First-principles data

Task: estimate the PBEsol result for monoclinic K₂ScTe₄Y (space group #10).
Answer: bulk modulus K 31 GPa

Task: estimate the HSE06 result for hexagonal AlC₂RuZr₄ (space group #187).
Answer: theoretical energy gap 0.00 eV